gaseous bis(N,N'-diisopropylacetamidinato)magnesium (Mg(iPr-amd)2), C atom (bonded to 3 H and C; C-C 1.51 Å; one of 2 alike), single molecule in vacuum by r2SCAN ΔSCF on r2SCAN+rVV10 geometries (remark: its lab check passed, but lacked some of these elements) => core-level C 1s binding energy (from the vacuum level, calibrated to one measured line) 290.45 eV, core-level C 1s binding-energy shift (relative to C bonded to 4 H in gaseous CH4) -0.39 eV, initial-state part of the C 1s shift (relative to C bonded to 4 H in gaseous CH4) 0.57 eV, final-state (screening) part of the C 1s shift (relative to C bonded to 4 H in gaseous CH4) -0.96 eV
bare anatase-phase TiO2 (101) substrate, C atom (bonded to 3 H and O) of intact adsorbed MeOH, adsorbed at an areal density of 0.86/nm² by r2SCAN ΔSCF on r2SCAN+rVV10 geometries => core-level C 1s binding energy (from the vacuum level of the adsorbate-free surface, calibrated to one measured line) 292.32 eV
uncovered (110) face of molybdenum, C atom (bonded to H and 2 C, and to Mo of the surface; C-C 1.45 Å, C-surface Mo 2.20 Å; one of 3 alike) of intact adsorbed aniline, adsorbed at an areal density of 0.89/nm² by r2SCAN ΔSCF on r2SCAN+rVV10 geometries (remark: its lab check passed, but had no case like this) => core-level C 1s binding energy (from the Fermi level, calibrated to one measured line) 284.29 eV
monoclinic HfO2(-111) hydroxylated to 2.3 bridged and 2.3 terminal OH groups/nm², C atom (in C5H6HfO; bonded to H, 2 C and Hf; one of 5 alike) of the adsorbed product of the step (O)2Hf(C5H5)(NMe2)* + H2O → (O)2Hf(C5H5)(OH)* + HNMe2 (earlier: HfCp(NMe2)3 binds at O-H and loses NMe2 as HNMe2, then the grafted group loses NMe2 as HNMe2 to another O-H), adsorbed at an areal density of 0.76/nm² by PBEsol ΔSCF on r2SCAN+rVV10 geometries (remark: its lab check passed, but had no case like this; the product may have lower forms) => core-level C 1s binding energy (from the vacuum level of the adsorbate-free surface, calibrated to one measured line) 289.77 eV
bare CoSi2(111), ending in a Si-Co-Si trilayer, C atom (in C8H21N2Si; bonded to 3 H and C; one of 4 alike) of reacted SiH2(NEt2)2 (split into C8H21N2Si (on Co and Si) and H (on Co)), coverage 0.91 per nm² by r2SCAN ΔSCF on r2SCAN+rVV10 geometries (remark: its lab check passed, but had no case like this; other products may be lower; the hole is probably overscreened in this small cell) => core-level C 1s binding energy (from the Fermi level, calibrated to one measured line) 285.17 eV
Ir(111)-(2×2)-O (θ = 1/4, fcc sites), C atom (bonded to 2 C and 2 Co) of intact adsorbed dicobalt hexacarbonyl tert-butylacetylene, adsorbed at an areal density of 0.98/nm² by r2SCAN ΔSCF on r2SCAN+rVV10 geometries (remark: its lab check passed, but had no case like this; at best metastable, as a reacted form is lower) => core-level C 1s binding energy (from the Fermi level, calibrated to one measured line) 283.99 eV
amorphous Al2O3 with 7.2 F per nm², C atom (bonded to O and Co; C-O 1.15 Å, C-Co 1.73 Å) of intact adsorbed CoCp(CO)2, coverage 0.90 per nm² by HSE06 ΔSCF on r2SCAN+rVV10 geometries (remark: its lab check passed, but had no case like this; one small patch, and a learned potential made the glass; the surface is metastable, as it has a lower form; a bond of the surface opens) => core-level C 1s binding energy (from the vacuum level of the adsorbate-free surface, calibrated to one measured line) 293.91 eV
Ru(0001), with a quarter layer of O in hcp hollows (2×2), C atom (in C9H9O3Ru; bonded to O and Ru) of the adsorbed product of the step Ru(dmbd)(CO)3 → C9H9O3Ru* + H* (Ru(dmbd)(CO)3 dissociates at a C-H bond of one of the diene's methyls; dmbd = 2,3-dimethylbutadiene), coverage 0.99 per nm² by RPBE ΔSCF on r2SCAN+rVV10 geometries (remark: its lab check passed, but had no case like this; the product may have lower forms) => core-level C 1s binding energy (from the Fermi level, calibrated to one measured line) 286.54 eV
uncovered (111) face of copper, C atom (bonded to O and 2 C, and to Cu of the surface; C-O 1.31 Å, C-C 1.40 to 1.53 Å, C-surface Cu 2.36 Å) of intact adsorbed hexafluoroacetylacetone (enol), adsorbed at an areal density of 1.14/nm² by PBEsol ΔSCF on r2SCAN+rVV10 geometries (remark: its lab check passed, but had no case like this) => core-level C 1s binding energy (from the Fermi level, calibrated to one measured line) 285.75 eV
α-cristobalite SiO2(101) with 4.9 Q³ silanols/nm², C atom (in C2H4O; bonded to 3 H and C) of reacted MeCHO (turned into C2H5O2 (with OH from the slab, on Si)), adsorbed at an areal density of 0.61/nm² by HSE06 ΔSCF on r2SCAN+rVV10 geometries (remark: its lab check passed, but had no case like this; other products may be lower) => core-level C 1s binding energy (from the vacuum level of the adsorbate-free surface, calibrated to one measured line) 290.61 eV
uncovered (111) face of rhodium, C atom (in C6H18HfN3; bonded to 3 H and N; C-N 1.47 Å; one of 5 alike) of the adsorbed product of the step Hf(NMe2)4 → Hf(NMe2)3* + NMe2*, adsorbed at an areal density of 1.01/nm² by PBEsol ΔSCF on r2SCAN+rVV10 geometries (remark: its lab check passed, but had no case like this; the product may have lower forms) => core-level C 1s binding energy (from the Fermi level, calibrated to one measured line) 285.24 eV
bare, distorted (100) surface of cubic TaN, C atom (in C3H5O2; bonded to 2 O and C) of reacted EtCOOH (split into C3H5O2 (on Ta) and H (on Ta)), adsorbed at an areal density of 0.65/nm² by r2SCAN ΔSCF on r2SCAN+rVV10 geometries (remark: its lab check passed, but had no case like this; the thin slab distorts; the surface is metastable, as it has a lower form; the slab is probably too thin, so it may be 0.4 eV off; other products may be lower) => core-level C 1s binding energy (from the Fermi level, calibrated to one measured line) 287.63 eV